Relaxed structures from a DFT study of the gas-phase ligand exchange TaH2(CH3)Cl2 + AlH3 → TaH3Cl2 + AlH2(CH3)

They can include metastable forms and fragments. Learned potentials proposed many of the starting structures.

A free molecule (1 C, 2 Cl, 5 H and 1 Ta atoms, singlet), relaxed in ωB97X-D3(BJ):
9
pbc="F F F"
Ta 0.725 0.009 0.378
C -1.145 -0.05 -0.612
H -1.944 0.178 0.116
H -1.165 0.726 -1.398
H -1.344 -1.032 -1.069
Cl 1.382 -2.152 -0.009
Cl 0.563 2.201 1.036
H 2.141 0.499 -0.522
H 0.787 -0.379 2.081

The products' complex (1 Al, 1 C, 2 Cl, 8 H and 1 Ta atoms, singlet), relaxed in ωB97X-D3(BJ):
13
pbc="F F F"
Ta -1.036 0.393 1.592
C 1.71 -0.267 -1.48
H 2.36 0.08 -0.66
H 1.857 0.413 -2.337
H 2.073 -1.259 -1.801
Cl -1.193 -1.115 3.288
Cl -1.675 2.521 2.08
H 0.684 0.543 1.363
H -2.264 -0.14 0.478
Al -0.168 -0.347 -0.977
H -0.671 1.056 -0.126
H -0.394 -1.048 0.573
H -1.281 -0.83 -1.992

The reactants' complex (1 Al, 1 C, 2 Cl, 8 H and 1 Ta atoms, singlet), relaxed in ωB97X-D3(BJ):
13
pbc="F F F"
Ta 0.647 0.864 -0.4
C 0.877 -0.347 1.354
H 0.18 -1.15 1.622
H 0.912 0.391 2.178
H 1.894 -0.771 1.247
Cl 2.527 0.518 -1.646
Cl 0.431 3.012 0.34
H 0.1 -0.848 -0.993
H -0.473 0.99 -1.734
Al -1.572 -0.789 -0.666
H -2.521 -0.59 -1.911
H -1.864 -1.905 0.425
H -1.137 0.624 0.184
